DFT results

DD-RSH-CAM with spin-orbit coupling gives monoclinic Zn5Sb2Br4 (C2) a calculated band-gap energy of 2.5 eV.